Formula & Space group & System & Method & S (undoped, T = 300 K, τ⁻¹ ∝ DOS) [μV/K] \\
\hline
NbPtAl & F-43m & temperature: 300 & scattering in proportion to the density of states in r²SCAN with spin-orbit coupling & -35 \\